| Formula | Symmetry | System | Theory | Electron-phonon coupling constant λ | Electrons' mean free path at 300 K [nm] |
|---|---|---|---|---|---|
| orthorhombic Cu1 Mo3 | #71 | on the lattice of Mo3Ag | DFT (PBEsol) | 0.804 | 2.907 |
| YNi4Al | Cmmm | - | DFT (r2SCAN) | 0.181 | 11.42 |
| cubic ordered Ta$_{0.5}$Nb$_{0.5}$Al$_{2}$ | #216 | on the lattice of ZrNbAl4 | DFT (r2SCAN) | 0.864 | 2.889 |
| Mg2AuAg | Fm-3m | started as I4/mmm | DFT (PBEsol) | 0.268 | 21.93 |
| orthorhombic B2 Co2 La1 | #70 | - | DFT (r2SCAN) | 0.366 | 5.321 |
| orthorhombic In1 Mg1 Sc2 | #63 | - | DFT (r2SCAN) | 0.153 | 9.026 |
| orthorhombic N1 Nb2 | #58 | - | DFT (r2SCAN) | 0.552 | 5.128 |
| orthorhombic Ca1 Ge2 Sc1 | #38 | on the lattice of YScGe2 | DFT (r2SCAN) | 0.509 | 4.322 |
| orthorhombic Pd1 Sn2 | #58 | - | DFT (r2SCAN) | 0.479 | 7.816 |
| orthorhombic Hf1 N2 W2 | #71 | - | DFT (r2SCAN) | 0.589 | 4.899 |
| Pt2CuAl5 | Pm | on the lattice of Ni2CuAl5 | DFT (PBEsol) | 0.362 | 9.871 |
| orthorhombic Ir2 Mo1 | #63 | - | DFT (PBEsol) | 0.377 | 8.036 |